Computed values

When ScRh3Ga2(0001) surface (P-3m1, no. 164) (outermost layer half a layer of Sc, subsurface Rh) is calculated with r²SCAN, the tensile surface stress averaged over directions is 1.6 N/m.
When Co3Sn2(001) surface (Pnma, no. 62) (outermost layer Sn, subsurface 3 Co) is calculated with r²SCAN, the tensile surface stress averaged over directions is 0.9 N/m.
When the (010) surface of Cu2CdGeSe3S (Cm) (ending in CuSe over CdGeSeS) is calculated with r²SCAN, the tensile surface stress averaged over directions is 0.1 N/m.
We ran r2SCAN+rVV10 on C6H6Cl2FeN2S2(001) surface (C2/c, no. 15) (outermost layer S, subsurface H) and found that its tensile surface stress averaged over directions is 0.1 N/m.
When BaSn2(10-11) surface (P-3m1, no. 164) (outermost layer Sn, subsurface Ba) is calculated with r²SCAN, the tensile surface stress averaged over directions is 1.0 N/m.
When the (100) surface of Co4Ga3Ge (P4/mmm) (ending in half a plane of Co over Ga3Ge) is calculated with r²SCAN, the tensile surface stress averaged over directions is 1.2 N/m.
We ran r²SCAN on BaAu(001) surface (Pnma, no. 62) (outermost layer BaAu, subsurface BaAu) and found that its tensile surface stress averaged over directions is 0.5 N/m.
When MnCo2(021) surface (Cmcm, no. 63) (outermost layer Mn, subsurface Co) is calculated with r²SCAN, the tensile surface stress averaged over directions is 2.2 N/m.